Computed values

We ran r2SCAN+rVV10 on alpha-MnTe and found that its crystal density is 6.30 g cm⁻³ and its cohesive energy of the solid is 3.54 eV atom⁻¹. Experiment gives MnTe (P63/mmc) a density of 6 g/cm³ (hexagonal, 298 K) and a cohesive energy of 3.03 eV per atom (heats of formation).
When B3 AlSb is calculated with HSE06, the calculated band-gap energy is 1.76 eV. In the lab, AlSb (F-43m) shows a band gap of 1.6 eV (300 K).